Q: What does PBE give for Sb substituting for Ge in MoAlGe in P3212 (1 in 9) (remark: doubtful: it includes the strain energy of another functional's geometry)?
A: The substitution energy is 0.69 eV.

Q: What does PET-MAD-S 1.6 (machine-learned potential) give for AuCuSn8 in C222, No. 21?
A: The frequency of the lowest Γ-point optical mode (negative values denote imaginary frequencies) is 32.98 cm⁻¹.

Task: estimate the PBEsol result for a (010)-oriented CoNiB surface in Ima2, No. 46 (4.9 Å film).
Answer: magnetization M 0.22 μ_B/atom

Q: What does SevenNet-0+D3(BJ) (machine-learned potential) give for La3YAl4O12 in Im-3m, No. 229?
A: The enthalpy of formation is -3.43 eV atom⁻¹.

In experiments on undoped Al2O3 (θ, C2/m), the band gap is 7.4 eV.
Task: estimate the HSE06@PBE result for the neutral oxygen vacancy (site 3 of 3) in theta-Al2O3 (30-atom cell).
Answer: calculated maximum gap around the Fermi energy 4.413 eV and calculated gap between the highest occupied and lowest unoccupied levels 4.413 eV

Q: What does HSE06@PBE give for the (10-10) surface of w-BN in P63mc (6.6 Å film)?
A: The valence band maximum below the vacuum level is 6.56 eV.

Task: estimate the PBEsol result for the (110) surface plane of clausthalite (PbSe) (13.1 Å film).
Answer: valence band maximum below the vacuum level 4.70 eV

Task: estimate the PBEsol result for a neutral iron-on-sulfur antisite in arsenopyrite FeAsS (36-atom cell, from the pure elements).
Answer: formation energy 4.19 eV

Task: estimate the HSE06@PBE result for Li2H2SeO5 in P2_1, No. 4.
Answer: calculated maximum gap around the Fermi energy 6.240 eV and calculated gap between the highest occupied and lowest unoccupied levels 6.240 eV

Task: estimate the PET-OMAD-S (machine-learned potential) result for the (10-10) surface of wurtzite ZnS in P63mc (16.7 Å film).
Answer: surface energy 0.46 J/m²

Q: What does PBEsol give for a (010)-oriented Na2MnCl4 surface in Pbam, No. 55 (11.8 Å film)?
A: The valence band maximum below the vacuum level is 5.35 eV.

Experiment gives TiO2 (anatase, I41/amd) an electron affinity of 4.1 eV (conduction band minimum relative to vacuum).
Q: What does PBEsol+U give for the (110) surface plane of anatase (TiO2) (6.6 Å film)?
A: The EA is 3.91 eV.

Q: What does HSE03 give for ordered MgGe0.5Si0.5N2 in Pc, No. 7?
A: The calculated maximum gap around the Fermi energy is 4.629 eV and the calculated gap between the highest occupied and lowest unoccupied levels is 4.629 eV.

Task: estimate the PBEsol result for TiCr2Mo3N6 in P-31m.
Answer: magnetization M 0.15 μ_B/atom

Task: estimate the WC result for the (010) surface of InSb in Pmmn (6.1 Å film).
Answer: near-Fermi-level density of states (DOS, window half-width ≈ 0.2 eV) 0.703 states/eV per atom

Q: What does PBE give for a gallium atom occupying a silicon lattice site in PdSi in P2_13, No. 198 (1 in 16)?
A: The near-Fermi-level density of states (DOS, window half-width ≈ 0.4 eV) is 0.380 states/eV per atom.

Q: What does PBEsol give for the neutral iron vacancy (next to 2 Fe and 6 Mn) in Mn3Fe5 in Im-3m, No. 229 (32-atom cell)?
A: The average nearest-neighbor outward relaxation at the defect site is -0.069 Å and the maximum displacement of a host atom from its unrelaxed position is 0.071 Å.

Task: estimate the MACE-MPA-0 (machine-learned potential) result for a (100)-oriented TiGeSi surface in Fdd2, No. 43 (3.7 Å film).
Answer: surface energy 1.54 J/m²

Task: estimate the PBE result for a lithium atom occupying a sodium lattice site in NaNbO3 in R3c, No. 161 (1 in 8) (remark: doubtful: it includes the strain energy of another functional's geometry).
Answer: substitution energy -0.09 eV

Task: estimate the PBE result for a (010)-oriented MgLa6In surface in Cm, No. 8 (9.4 Å film).
Answer: surface energy 0.78 J/m²

Task: estimate the LDA result for neutral interstitial zinc in MgZn2O3 in P3m1, No. 156 (under +0.75% of biaxial strain in the (0001) plane ({111} on the underlying cubic axes), 24-atom cell, from the pure elements) (remark: doubtful: it includes the strain energy of another functional's geometry).
Answer: formation energy 2.85 eV

Task: estimate the rev-vdW-DF2 result for a (10-10)-oriented ordered Sn0.5Ge0.5 surface in P-3m1, No. 164 (3.7 Å film, hydrogen-capped).
Answer: valence band maximum below the vacuum level 4.25 eV

Q: What does PBE+D3(BJ) give for a two-dimensional crystal of SbVC2 in R3m, No. 160 (1 layer) (remark: doubtful)?
A: The EA is 5.26 eV.

Q: What does MACE-MPA-0 (machine-learned potential) give for Ta5NbAs2P4 in Cm?
A: The bulk elastic modulus is 207 GPa.

Task: estimate the MACE-MPA-0 (machine-learned potential) result for Co2Ni2Cu in R-3m, No. 166.
Answer: elastic stiffness constant C44 77.46 GPa, Poisson's ratio (Voigt–Reuss–Hill average) 0.298, longitudinal sound speed in the polycrystalline material 6.007 km/s, S-wave velocity of the polycrystalline material 3.222 km/s and θD from elastic constants 480.1 K

Task: estimate the PBE result for a two-dimensional crystal of ordered Sn0.5Ge0.5Se in Pmc2_1, No. 26 (2 layers).
Answer: calculated band gap 0.79 eV

Task: estimate the PET-OMat-S (machine-learned potential) result for the neutral silicon vacancy (next to 6 Co, 1 Pd and 6 Si) in Co3PdSi4 in R3, No. 146 (32-atom cell, from the pure elements).
Answer: formation energy 1.00 eV

Task: estimate the PBE result for the neutral carbon vacancy (site 1 of 2) in Zr5Al2C3 in C2/m, No. 12 (30-atom cell, from the pure elements) (remark: doubtful: it includes the strain energy of another functional's geometry).
Answer: formation energy 2.61 eV

Q: What does PBE give for a (11-20)-oriented ordered In0.6Al0.4P0.6As0.4 surface in R3m, No. 160 (8.3 Å film)?
A: The valence band maximum below the vacuum level is 5.28 eV.

Q: What does PBE give for the neutral copper vacancy (site 1 of 2) in Cu3PS4 in Pmn2_1, No. 31 (32-atom cell, from the pure elements)?
A: The formation energy is 0.41 eV.

Q: What does mBJ give for a gallium atom occupying a carbon lattice site in LiC in Immm, No. 71 (under -1.5% of biaxial strain in the (100) plane, 1 in 16) (remark: doubtful)?
A: The total magnetization of the cell is 1 Bohr magnetons.

Q: What does PBE give for Zr2NbMoC4 in C2/m, No. 12?
A: The bulk elastic modulus is 269 GPa.